DFT results

When tricarbonyl(trimethylenemethane)ruthenium adsorbed on a full inhibitor layer of HCOOH (bound by HCOOH + OH* → CHO2* + H2O; 1.4 per nm²), less one molecule per cell, on amorphous SiO₂ with a methylated surface, used as a model of SiOCH, having 2.8 Si-CH₃ and 1.4 OH per square nanometer (in-plane cell area 1.45 nm², pressure of the gas 10 Pa) is calculated with transition-state theory on r²SCAN+rVV10 (remark: not checked against measurements; one patch of a glass that a learned potential made; the slab may have a lower form; with estimated vibrations), the common logarithm of the fraction of sites occupied by the intact molecule at equilibrium at 250 °C, disregarding reactions is -9.3.
When bis(cyclopentadienyl)ruthenium adsorbed on a full inhibitor layer of butanal (bound by butanal → C4H7O* + ½ H2; 5.6 per nm²), less one molecule per cell, on bare TiN(100) slab (in-plane cell area 1.78 nm², pressure of the gas 10 Pa) is calculated with transition-state theory on optB88-vdW//r²SCAN+rVV10 (remark: not checked against measurements; with estimated vibrations), the common logarithm of the fraction of sites occupied by the intact molecule at equilibrium at 250 °C, disregarding reactions is -5.9.
When tetrakis(ethylmethylamido)hafnium adsorbed on a full inhibitor layer of bis(dimethylamino)dimethylsilane (bound by SiMe2(NMe2)2 → SiC6H17N2* + ½ H2; 1.9 per nm²), less one molecule per cell, on bare ruthenium(0001) (in-plane cell area 1.57 nm², pressure of the gas 10 Pa) is calculated with transition-state theory on optB88-vdW//r²SCAN+rVV10 (remark: not checked against measurements; with estimated vibrations), the common logarithm of the fraction of sites occupied by the intact molecule at equilibrium at 250 °C, disregarding reactions is -2.3.
When MoF6 adsorbed on amorphous WO3 with 4.1 OH per nm² (a model of tungsten's native oxide) (1.46 nm² cell, gas at 10 Pa) is calculated with transition-state theory on HSE06-D3(BJ)//r²SCAN+rVV10 (remark: not checked against measurements; one patch of a glass that a learned potential made), the common logarithm of the fraction of sites occupied by the intact molecule at equilibrium at 250 °C, disregarding reactions is -7.9.
We ran transition-state theory on optB88-vdW//r²SCAN+rVV10 on MoOCl4 adsorbed on a full inhibitor layer of acetylacetone (enol) (bound by Hacac → C5H7O2* + ½ H2; 2.7 per nm²) on bare tungsten(110) (in-plane cell area 1.48 nm², pressure of the gas 10 Pa) (remark: not checked against measurements; each molecule is taken to wait as the bound ion; the adsorbed precursor is ionized, so this holds only at about one per cell; with estimated vibrations) and found that its common logarithm of the fraction of sites occupied by the intact molecule at equilibrium at 400 °C, disregarding reactions is -1.0.
When MoCl5 adsorbed on bare rhodium(111) (in-plane cell area 0.99 nm², pressure of the gas 10 Pa) is calculated with transition-state theory on optB88-vdW//r²SCAN+rVV10 (remark: not checked against measurements; its electronic state is in doubt; r2SCAN+rVV10's magnetism here may be an artefact), the common logarithm of the fraction of sites occupied by the intact molecule at equilibrium at 250 °C, disregarding reactions is 0.0.
We ran transition-state theory on r²SCAN+rVV10 on MoCl5 adsorbed on a full inhibitor layer of hexafluoroacetylacetone (enol) (bound by Hhfac + NH2* → C5HO2F6* + NH3; 1.7 per nm²), less one molecule per cell, on amorphous Si₃N₄ with 4.3 NH₂ and 4.3 NH per 100 Å² of surface (in-plane cell area 1.16 nm², pressure of the gas 10 Pa) (remark: not checked against measurements; one patch of a glass that a learned potential made; the slab has a lower form; with estimated vibrations) and found that its common logarithm of the fraction of sites occupied by the intact molecule at equilibrium at 400 °C, disregarding reactions is -4.5.
We ran transition-state theory on r²SCAN+rVV10 on MoCl5 adsorbed on a full inhibitor layer of ethanol (bound by EtOH + OH* → C2H5O* + H2O; 4.7 per nm²), less one molecule per cell, on amorphous Ta₂O₅ with 4.7 OH/nm² (in-plane cell area 1.27 nm², pressure of the gas 10 Pa) (remark: not checked against measurements; it binds more strongly between the inhibitors; one patch of a glass that a learned potential made; rates may be too high at low temperature; the slab has a lower form; with estimated vibrations) and found that its common logarithm of the fraction of sites occupied by the intact molecule at equilibrium at 400 °C, disregarding reactions is -5.2.